Mo-W-Pt compound Mo3WPt4 (space group #42); r2SCAN meta-GGA; ΔEf: -0.33 eV per atom
Ge4C, (11-20) film, about 7 Å thick ({110} on the underlying cubic axes), with Si for the outermost Ge; DFT-LDA; work function φ: 4.76 eV
La-Rh-Cu-In compound La3Rh2CuIn3 (space group #157), neutral La_In center, 27-atom cell, chemical potentials of the pure elements; PET-OMat-S (machine-learned potential); formation enthalpy: 0.66 eV
CoAlSi (space group F-43m), neutral Si vacancy, 24-atom cell; PBEsol+DMFT; maximum long-time d-shell magnetic moment in the paramagnetic phase: 0.128 μ_B; largest instantaneous d-shell magnetic moment: 1.306 μ_B
Ag3ZnIn3 (space group P63/mmc), (0001) surface, 8.9 Å film; r2SCAN meta-GGA; surface energy per unit area: 0.74 J/m^2
Zr-Ir-Cu-Al compound ZrIrCuAl (space group #216), (1 1 0) surface, d_slab = 8.9 Å; HSEsol; calculated energy band gap: 0.00 eV
La-Rh-Co compound La6RhCo (space group #148); GGA-PBEsol; lowest optical-branch frequency at the BZ center (negative for an imaginary mode): 36.68 1/cm
Ti3FeRh2 (space group P4/mmm), (110) surface, 4.1 Å film; DFT-LDA (remark: doubtful); average DOS within approximately ±0.2 eV of the Fermi level: 0.832 states/eV per atom
Ag2Ga2S3Te (space group C2), Br substituting for S (site 1 of 2), 1 in 12; SevenNet-l3i5 (machine-learned potential); substitution energy E_sub: 0.17 eV
Ta-Fe-In compound TaFe4In (space group #216), neutral Fe_Ta center, 24-atom supercell; GGA-PBEsol; average DOS within approximately ±0.4 eV of the Fermi level: 0.824 states/eV per atom; spin polarisation of the electronic states near the Fermi level: -1.49 %; total spin magnetic moment of the cell: 29.98 μ_B; largest single-site spin moment (m_max): 2.849 μ_B
Zr-Ti-Rh compound Zr3TiRh4 (space group #123); PET-OMAD-S (machine-learned potential); bulk modulus K: 170 GPa
La8As3PS4 (space group R-3m), neutral As interstitial, 32-atom cell, from the pure elements; r2SCAN meta-GGA (remark: doubtful: a label or description may not fit the structure that was computed); formation enthalpy: 1.40 eV